{"compound": "BaCa3O4", "space_group": "Pm-3m, #221", "method": "r²SCAN+rVV10", "remark": "doubtful: it includes the strain energy of another functional's geometry", "ΔE_mix vs. Fm-3m BaO and Fm-3m CaO [meV/atom]": 181.2}
{"compound": "Ba3CaO4", "space_group": "Pm-3m, #221", "method": "r2SCAN meta-GGA", "remark": "doubtful: the cell and its end members may not have kept one structure", "ΔE_mix vs. Fm-3m BaO and Fm-3m CaO [meV/atom]": 133.8}